DFT results

compound; case; method; remark; initial-state Ga 1s binding-energy shift (relative to its element's mean in the defect-free film) [eV]; initial-state Ga 1s binding-energy shift (relative to the same atom without the defect) [eV]
a-InGaZnO₄ obtained at a quenching rate of 3 K ps⁻¹; "Ga atom (bonded to 4 O; 3.25 Å from the defect) at an O vacancy (charge +2; the missing O was bonded to 1 In, 1 Ga and 2 Zn; nearest metals Zn at 1.8 Å, Zn at 1.8 Å, Ga at 2.7 Å, In at 3.0 Å and Zn at 3.0 Å)"; r²SCAN; "not checked against measurements; a learned potential made the glass; includes a lasting rearrangement of the glass; without the cell's charged background, about 0.2 eV higher per unit of positive charge; with the core hole its sign may differ"; -0.05; 0.14